Computed values

formula & symmetry & theory & result \\
\hline
ordered Sr₂.₅Ca₁.₅RuN₄ & No. 1 & SevenNet-0 (machine-learned potential) & shear modulus (Hill average) 17.78 GPa; Young's modulus (Hill average) 46.81 GPa; highest zone-centre vibration of the computed cell 581.5 cm⁻¹; Poisson's ratio (Hill average) 0.316; longitudinal speed of sound in a polycrystal 3.819 km/s; transverse speed of sound in a polycrystal 1.981 km/s \\
CoFeNbSi & No. 216 & MACE-MPA-0 (machine-learned potential) & shear modulus (Hill average) 73.41 GPa; Young's modulus (Hill average) 202.9 GPa; elastic constant C11 346.4 GPa; elastic constant C12 256.6 GPa; elastic constant C44 102.0 GPa; Poisson's ratio (Hill average) 0.382 \\
Ti2W2N3 & I4/mmm & PET-OMat-S (machine-learned potential) & shear modulus (Hill average) 170.9 GPa; Young's modulus (Hill average) 431.8 GPa; elastic constant C11 607.3 GPa; elastic constant C12 125.6 GPa; elastic constant C13 154.4 GPa; elastic constant C33 656.9 GPa \\
Cd₂LaZn₃ & No. 191 & PET-OMat-S (machine-learned potential) & shear modulus (Hill average) 27.99 GPa; Young's modulus (Hill average) 72.59 GPa; elastic constant C11 94.32 GPa; elastic constant C12 47.33 GPa; elastic constant C13 38.56 GPa; elastic constant C33 98.19 GPa \\